Computed values

| compound | space group | case | functional | remark | result |
|---|---|---|---|---|---|
| NaAuSn | Pnma | r2SCAN structure, axes b < a < c | DFT (r2SCAN) | - | product ρλ of resistivity and mean free path (constant mean free path, along a) 37.6 ×10⁻¹⁶ Ω m²; product ρλ of resistivity and mean free path (constant mean free path, along b) 19.8 ×10⁻¹⁶ Ω m²; product ρλ of resistivity and mean free path (constant mean free path, along c) 23.6 ×10⁻¹⁶ Ω m²; product ρλ of resistivity and mean free path (constant mean free path, from the conductivity's mean over directions) 25.1 ×10⁻¹⁶ Ω m² |
| gas-phase ligand exchange SiH3N(CH3)2 + AlH3 → SiH4 + AlH2(N(CH3)2) | - | - | transition-state theory with Eckart tunneling on PW6B95-D3(BJ)//ωB97X-D3(BJ) | not checked against measurements; overstated, as the saddle lies below the reactants | log10 of the rate constant in cm³ molecule⁻¹ s⁻¹ (100 °C, high-pressure limit) -9.3; log10 of the rate constant in cm³ molecule⁻¹ s⁻¹ (200 °C, high-pressure limit) -9.6; log10 of the rate constant in cm³ molecule⁻¹ s⁻¹ (300 °C, high-pressure limit) -10.2; log10 of the rate constant in cm³ molecule⁻¹ s⁻¹ (400 °C, high-pressure limit) -10.7 |
| CH3C(CH3)O(ads) → CH3C(CH2)O(ads) + H(ads) on the Ru(0001) surface | - | - | harmonic transition-state theory on RPBE//rev-vdW-DF2 | - | log10 of the backward rate constant in s⁻¹ (300 °C, per site at unit coverages) 5.5; log10 of the reaction probability per collision from the gas (300 °C) -9.9 |
| the gas-phase dissociative ionization e⁻ + ZnMe(hmds) → ZnMe⁺ + hmds + 2 e⁻ | - | hmds: bis(trimethylsilyl)amido | ωB97M-V//ωB97X-D3(BJ) | not checked against measurements | thermochemical threshold energy at 0 K 11.32 eV |
| the transition state of the gas-phase protolysis TiF4 + HN(CH3)2 → Ti(N(CH3)2)F3 + HF | - | singlet path | ωB97X-D3(BJ) | - | Ti-F distance (breaking bond) 2.50 Å; Ti-F Mayer bond order (breaking bond) 0.25; H-N distance (breaking bond) 1.62 Å; H-N Mayer bond order (breaking bond) 0.14; Ti-N distance (forming bond) 1.91 Å; Ti-N Mayer bond order (forming bond) 0.95 |
| methyl-terminated amorphous SiO2 with residual OH (2.8 Si-CH3 and 1.4 OH per nm²), a model of SiOCH | - | inhibitor layer of phenylphosphonic acid (bound by PhPO3H2 + OH* → PC6H6O3* + H2O), cell footprint 1.45 nm² | optB88-vdW//r2SCAN+rVV10 | r2SCAN+rVV10 missed its lab check on layers' densities and losses; another form might fill its gaps; one patch of a glass that a learned potential made; the slab may have a lower form; this layer may not form | saturation coverage (until sites run out or further molecules gain over 0.6 eV less than the first) 0.7 molecules per nm² |
| gas-phase dissociative electron attachment e⁻ + GeH3(NMe2) → GeH2(NMe2)⁻ + H | - | - | PBE0-D3(BJ)//ωB97X-D3(BJ) | not checked against measurements | thermochemical threshold energy at 0 K 1.77 eV |
| fluorinated (111)-oriented slab of bixbyite In2O3 with 3.4 × 10¹⁴ fluorine atoms per cm² | - | ligand transfer F* + HI → I* + HF, which hands I to a top In atom (originally bonded to 3 O and 3 F), simulation cell with a 1.78 nm² cross-section parallel to the surface | rev-vdW-DF2//r2SCAN+rVV10 | not checked against measurements | adsorption energy before reaction (negative if bound) -0.25 eV; reaction energy (from the separated reactants to the separated products) -0.60 eV; reaction energy (from the separated reactants to the adsorbed products, before desorption) -1.53 eV; desorption energy of the gaseous product 0.93 eV |